{"formula": "reaction Ru(Me-amd)2(CO)2* + O* → Ru(Me-amd)2(CO)* + CO2* on Ru(0001) precovered with 5.0 O per nm²", "case": "1.59 nm² cell, Me-amd: N,N'-dimethylacetamidinate", "xc": "rev-vdW-DF2", "remark": "the barrier may be far too high, as the path may not begin at the reactant's lowest pose; a lower path, on which other bonds change too, may exist; the barrier may be too low, as DFT didn't follow the whole path; DFT didn't follow the whole path", "breaking Ru-C bond distance at the TS [Å]": 2.08, "d(C–O) at the transition state for the incipient bond [Å]": 1.77, "TS imaginary mode frequency with a frozen slab (absolute value) [cm^-1]": 472, "net Bader charge of the adsorbate at the transition state [e]": -1.13, "ZPVE correction to the forward barrier height [eV]": -0.08}
{"formula": "hydroxylated (101) surface of α-cristobalite SiO₂, 4.9 OH nm⁻², all single silanols", "case": "reaction O-GaEt2* + O3 → O-GaEt(CH2CH2-OOOH)* (oxidant's insertion; following O-H* + GaEt3 → O-GaEt2* + C2H6; the grafted Ga is bonded to one O and one OH of the surface), 1.63 nm² cell", "xc": "transition-state theory on ωB97M-V//r2SCAN+rVV10", "remark": "not checked against measurements; a higher saddle may lie on the way; a lower path may exist; an electron probably moves on adsorption; one determinant describes ozone poorly; the surface has already gained unpaired spins", "log10 k (s⁻¹) for barrier crossing from the adsorbed state, 100 °C": -2.3, "log10 k (s⁻¹) for barrier crossing from the adsorbed state, 200 °C": 0.7, "log10 k (s⁻¹) for barrier crossing from the adsorbed state, 300 °C": 2.6, "log10 k (s⁻¹) for barrier crossing from the adsorbed state, 400 °C": 3.9}
{"formula": "gas-phase abstraction Si(CH3)3(N(CH3)2) + O → Si(CH2)(CH3)2(N(CH3)2) + OH", "xc": "ωB97M-V//ωB97X-D3(BJ)", "ΔrH(298 K) [kJ/mol]": -6.1, "Gibbs free energy change for the reaction at 100 °C and 1 bar [kJ/mol]": -17.2, "Gibbs free energy change for the reaction at 200 °C and 1 bar [kJ/mol]": -20.3, "Gibbs free energy change for the reaction at 300 °C and 1 bar [kJ/mol]": -23.3, "Gibbs free energy change for the reaction at 400 °C and 1 bar [kJ/mol]": -26.4}
{"formula": "Pt_3/m-HfO₂(1̄11) with 2.3 terminal OH/nm² and 2.3 bridging OH/nm²", "case": "lowest heaped or upright form", "xc": "r2SCAN+rVV10", "shortest Pt-Pt internuclear distance in the cluster [Å]": 2.42, "shortest bond length to surface O [Å]": 2.12, "sum of the Bader charges of the cluster atoms [e]": -0.17, "total Hirshfeld spin moment of the cluster [μB]": 0.0, "cluster–support adhesion energy, E_adh (gas-phase cluster fixed in the adsorbed geometry as reference, positive for binding) [eV]": 4.82}
{"formula": "SiHCl2 adsorbed on Si-terminated NiSi2(111) precovered with 8.7 Cl per nm²", "case": "1.15 nm² cell", "xc": "rev-vdW-DF2", "remark": "the surface itself rearranges; an adsorbed state may be short-lived", "net atoms-in-molecules (AIM) charge of the adsorbate [e]": 0.03, "ΔWF on adsorption [eV]": 0.05, "ω_max of the adsorbate (harmonic) [cm^-1]": 2199}
{"formula": "SiH₂Cl₂* → SiH₂Cl* + Cl* on Si-terminated IrSi(011) (b < a < c) with 5.1 F nm⁻² preadsorbed", "case": "1.57 nm² cell", "xc": "rev-vdW-DF2", "remark": "this method missed its lab check on clean surfaces' barriers; any barrier to entering the layer is left out; only an estimate, as no saddle converged", "transition-state energy referenced to the vapour-phase reactant [eV]": 0.11}
{"formula": "clean TiO₂ anatase (101)", "case": "ordered monolayer of the phosphonic acid C6H6F9O3P (R-PO(OH)2 → RPO3H* + H*, R = 1H,1H,2H,2H-perfluorohexyl, H* on a surface anion), 3.45 molecules per nm², 2 per cell", "xc": "optB88-vdW on rev-vdW-DF2 geometries", "remark": "not checked against measurements", "grafting energy per molecule from the vapour onto the ungrafted surface (favourable when negative) [eV]": -3.01}
{"formula": "gaseous SeOF3", "case": "name: trifluorooxoselenium", "xc": "binary-encounter-Bethe (BEB) theory on G0W0 levels//ωB97X-D3(BJ)", "remark": "this method missed its lab check", "maximum total electron-impact ionization cross section [Å²]": 8.05}
{"formula": "second reaction intermediate for hydrolysing the Si–N bond of SiF₃–N(SiH₃)₂ (a cluster representing silicon nitride) under acid conditions with H₃O⁺ in water", "case": "4 further explicit waters, etchant at 1 mol/L, associative path; at this point: adduct", "xc": "ωB97M-V/SMD//B3LYP-D4", "Wiberg bond order between the central Si and the leaving N": 0.43, "charge of the central Si in Knizia's intrinsic atomic orbital scheme [e]": 2.00, "IAO atomic charge on the departing N atom [e]": -1.10, "Wiberg bond index (WBI) for the new Si-O bond": 0.71}
{"formula": "GaN", "case": "S–Cd complex (S_N–Cd_Ga), charge +1, spin 1/2, about C1 symmetry, nucleus: Cd with 3 N at 2.10 to 2.21 Å and 1 S at 2.40 Å, part of the defect, 2.21 Å from the atom with the most spin", "xc": "r2SCAN on HSE06 geometries", "remark": "the isotropic part lacks core polarization", "¹¹¹Cd isotropic hyperfine coupling constant [MHz]": 255, "axial hyperfine parameter b of ¹¹¹Cd (defined by A∥ = a + 2b) [MHz]": -28.2}
{"formula": "process HF + Si(OH)₃(OGeF₃) → Si(OH)₄ + GeF₄ in the aqueous phase", "case": "undissociated molecules at 1 mol/L in pure water, no explicit solvent", "xc": "ωB97M-V/SMD//B3LYP-D4", "remark": "checked against only a few measurements; the continuum hydrates HF too weakly", "free energy of reaction ΔGr (T = 25 °C) [kJ/mol]": -5.7, "ΔE_elec of reaction [kJ/mol]": 3.2}
{"formula": "missing In atom near the interface of Al₂O₃ on In₀.₅Ga₀.₅As(001) terminated by cations", "case": "0.3 Å into the In0.5Ga0.5As from interface 2, the lower cation-terminated (001) face of In0.5Ga0.5As against Al2O3, at a site bonded to 2 As + 3 O", "xc": "HSE06", "remark": "one site in one model; one charge is only metastable; includes a wider rearrangement of the stack; not converged with the cell's size; this method missed its lab check", "E(0/-1) − EV, with EV of In₀.₅Ga₀.₅As [eV]": -0.14, "CTL (0/-1) depth below the In₀.₅Ga₀.₅As CBM [eV]": 0.66, "Fermi level above the amorphous Al₂O₃ VBM at which charge states 0 and -1 have equal formation energy [eV]": 1.79, "E_CBM(a-Al₂O₃) − ε(0/-1) [eV]": 3.64, "E(-1/-2) − EV, with EV of In₀.₅Ga₀.₅As [eV]": 1.46, "CTL (-1/-2) depth below the In₀.₅Ga₀.₅As CBM [eV]": -0.94}
{"formula": "amorphous In-Zn-O with In:Zn = 1:2", "case": "O atom (bonded to 1 In and 3 Zn; 2.70 Å from the defect) at an O vacancy holding one H (charge -1; as H on metal; the missing O was bonded to 2 In and 2 Zn; nearest metals Zn at 1.9 Å, In at 2.1 Å, In at 2.3 Å, Zn at 2.7 Å and Zn at 3.2 Å)", "xc": "r2SCAN", "remark": "not checked against measurements; a learned potential made the glass; it may ionize in a larger cell; metals trap two of the electrons, and in HSE06 such forms are almost never as stable as charge +1; without the cell's charged background, about 0.2 eV higher per unit of positive charge; with the core hole its sign may differ", "initial-state O 1s core-level binding energy shift relative to the O average in the defect-free film [eV]": 0.44, "ΔEB(O 1s, initial state) with respect to the same site in the defect-free cell [eV]": 0.04}
{"formula": "bare Ti(0001)", "case": "O atom (in C5HF4O2; bonded to C, and to 3 Ti of the surface; one of 2 alike) of reacted hexafluoroacetylacetone (enol) (split into C5HF4O2 (on Ti), 2 × F (on Ti) and H (on Ti)), coverage 0.84 per nm²", "xc": "r2SCAN ΔSCF on r2SCAN+rVV10 geometries", "remark": "not checked against measurements; other products may be lower", "core-level O 1s binding-energy shift (relative to O bonded to C in gaseous Hhfac, after adding the adsorbate-free surface's work function) [eV]": -1.65, "initial-state part of the O 1s shift (relative to O bonded to C in gaseous Hhfac, after adding the adsorbate-free surface's work function) [eV]": 0.98, "final-state (screening) part of the O 1s shift (relative to O bonded to C in gaseous Hhfac, after adding the adsorbate-free surface's work function) [eV]": -2.63}
{"formula": "reaction Rh(CH₂CHCH₂)(CO)₂(g) + 3 NH₃(g) → Rh(s) + 3 HCN(g) + 2 CO(g) + 11/2 H₂(g)", "xc": "ωB97M-V with measured sublimation enthalpies", "remark": "this method missed its lab check", "heat of reaction at 298 K (ΔH) [eV]": 5.31}
{"formula": "rhombohedral LaAlO₃", "sg": "R3̄c", "case": "Ti at the Al position (Ti_Al), charge +1, atom: O with 1 Al at 1.91 Å, 1 Ti at 1.94 Å and 4 La at 2.53 to 2.94 Å, 1.9 Å from the defect", "xc": "PBEsol ΔSCF on r2SCAN geometries", "remark": "such values missed their lab check", "ΔBE(O 1s) vs. defect-free bulk [eV]": 0.28}